Calculations on the (10-10) surface of AuCuSn2 (space group P-3m1) (3.7 Å film) with DFT (r2SCAN) yield a mean nearest-neighbor separation of 2.635 Å, a distance between the top and bottom atomic planes of the slab of 2.223 Å and a separation of the closest pair of atoms of 2.558 Å.
With AM05, we obtain for the (101) face of Ruddlesden-Popper Sr3Fe2O6 (slab thickness = 3.7 Å) (remark: not the ground state) a CBM depth below vacuum of 3.03 eV.